LDA gives the (11-20) surface of BaNi3 (R-3m) (4.1 Å film) a density of states within about 0.2 eV of the Fermi level of 1.842 states/eV per atom, a spin polarisation near the Fermi level of -61.73 % and a largest spin moment on one atom of 0.522 μB.

r²SCAN predicts that Cd substituting for In (site 1 of 2) in In4BSb5 (Cm) (1 in 12) has a substitution energy of 0.48 eV.